Computed values

With HISS, we obtain for ordinary oxygen site in the vicinity of the interface of amorphous Al2O3 on amorphous In3GaZn2O8 (6.7 Å into the amorphous In3GaZn2O8 from interface 2, total charge +1, reaction: O-H → H on another O, sought towards the channel's middle) (remark: one path at one site in one model; not checked against measurements) a forward barrier of 0.23 eV, a reverse barrier of 0.31 eV and a reaction energy (final less initial state) of -0.09 eV.